Within r2SCAN+D3(BJ), the (11-20) surface of ZnBi2O6 (space group P-31m) (8.2 Å film) is found to have a specific surface energy of 1.20 J m-2.
The (10-10) surface of Ba2Pt2Al (space group R-3m) (7.5 Å film) was studied in PBEsol, where its specific surface energy equals 0.78 J m-2.
The (101) face of Rh-Ag-In compound Rh5AgIn4 (space group P4/mmm, #123) (9.4 Å film) was studied in HSE12s (remark: doubtful: it includes the strain energy of another functional's geometry), where its specific surface energy equals 1.88 J m-2.
The (10-10) face of Sc-Ru-Zn-Ga compound Sc4RuZnGa2 (space group R-3m, #166) (6.7 Å film) was studied in r2SCAN, where its specific surface energy equals 1.64 J m-2.
Within r2SCAN+rVV10, the (11-20) face of Sr-Ir-Zn compound SrIrZn2 (space group R-3m, #166) (10.7 Å film) (remark: doubtful: it includes the strain energy of another functional's geometry) is found to have a specific surface energy of 1.32 J m-2.
a (010)-oriented H1 N1 Sr1 surface (space group Pnma, #62) (5.8 Å film) was studied in PET-MAD-S 1.6 (machine-learned potential), where its specific surface energy equals 0.96 J m-2.
The (10-11) face of barium disilicide (BaSi2) (space group P6/mmm, #191) (17.3 Å film) was studied in MACE-MPA-0 (machine-learned potential), where its specific surface energy equals 0.37 J m-2.
The (10-11) face of Ti-Ni compound Ti6Ni7 (space group R-3m, #166) (12.1 Å film) was studied in PET-OMat-S (machine-learned potential), where its specific surface energy equals 2.24 J m-2.
a (001)-oriented P1 Ru1 S1 surface (space group P2_1/c, #14) (10.8 Å film) was studied in PBEsol, where its specific surface energy equals 1.04 J m-2.
The (100) surface of Nb2W2Mo3 (space group C2/m) (5.0 Å film) was studied in HSE03+SOC (remark: doubtful: it includes the strain energy of another functional's geometry), where its specific surface energy equals 3.36 J m-2.
a (010)-oriented Ag2 Ge1 K2 Se4 surface (space group Fddd, #70) (6.8 Å film) was studied in r2SCAN, where its specific surface energy equals 0.25 J m-2.
Within PBEsol, a (100)-oriented Mg4 Mn1 S1 Te4 surface (space group I-4, #82) (9.8 Å film) is found to have a specific surface energy of 0.60 J m-2.